DFT results

When Be3Zn3Se5Te [No. 156] is calculated with DFT (PBEsol), the volume is 20.5 Å³ per atom. We ran vdW-DF3-opt1 on Zr3SiSe [No. 63] (+1.6% (001) biaxial strain) and found that its volume is 20.7 Å³ per atom. We ran vdW-DF-cx on VAu7 [No. 225] and found that its magnetic moment is 0.43 μB/atom. We ran DFT (r2SCAN) on WSi2C3 [No. 156] and found that its lattice constant a is 3.095 Å, its c lattice constant is 8.089 Å, its density is 6.830 g cm⁻³ and its average nearest-neighbor distance ⟨dNN⟩ is 1.910 Å.